First-principles data

Formula	Symmetry	Case	Theory	Calculated widest gap near the Fermi level [eV]	Calculated gap between filled and empty levels [eV]
rhombohedral LiCa3SbO6	R-3c	-	PBEsol	3.684	3.684
Mo2SSe3	-	As substituting for Se (site 2 of 3) in a sheet, 1 in 18	r²SCAN	1.542	0.000
monoclinic Zr2TiS4Se2	Cm	neutral point defect Se_S (site 3 of 4), 36-atom simulation cell	HSE06+D3(BJ)	0.993	0.993
tetragonal Bi2O2Se	I4/mmm	point defect In_Bi, 25% In-doped	r²SCAN+D4	1.430	1.430